Compound  Symmetry  Method  Theoretical VBM–CBM gap [eV]
VReO6  P1  DFT-HSE06  2.2
In2SeS  R3m  DFT-HSE06  1.3